| crystal | case | functional | remark | Q_Bader of Hf (ground state) [e] | Bader charge on core-ionised Hf, counting the hole's positive charge [e] |
|---|---|---|---|---|---|
| bare m-HfO2(001) surface | surface Hf atom (bonded to 4 O, and to N of the adsorbate; 0.8 Å below the adsorbate-free surface's top heavy atom) beside reacted SiMe3(NHSiMe3) (split into C3H10NSi (on Hf) and C3H9Si (on O)), surface concentration Γ = 0.95 nm⁻² | r²SCAN on r²SCAN+rVV10 geometries | the surface is metastable, as it has a lower form; other products may be lower | 2.54 | 2.65 |